When As incorporated on the Ge sublattice (next to 2 Pb and 2 Si) in PbSi2Ge3 (Imm2) (x_As = 3.7%) is calculated with PBEsol, the density of states within about 0.4 eV of the Fermi level is 0.129 states/eV per atom.
When W2MoGe2Si4 (Cm) is calculated with r2SCAN+SOC, the density of states within about 0.4 eV of the Fermi level is 0.135 states/eV per atom.
We ran PBEsol on a neutral Ti-site vacancy (site 3 of 3) in Ti3TaAl8 (Imm2) (calculated in a cell of 24 atoms) and found that its density of states within about 0.4 eV of the Fermi level is 0.449 states/eV per atom.
We ran LDA on Sr2Sc2CAs2 (P-6m2) and found that its density of states within about 0.4 eV of the Fermi level is 0.374 states/eV per atom.